{"formula": "bare Ru(0001)", "case": "surface Ru atom (bonded to 9 Ru, and to 2 C of the adsorbate; 0.1 Å above the adsorbate-free surface's top heavy atom) beside intact adsorbed acetylacetone (enol), coverage 0.99 per nm²", "xc": "r2SCAN+rVV10", "shortest Ru-Ru bond distance [Å]": 2.64, "longest Ru–Ru bond [Å]": 2.80, "length of the shortest ruthenium–carbon bond to the adsorbate [Å]": 2.18, "Ru-C bond length to adsorbate (max) [Å]": 2.26}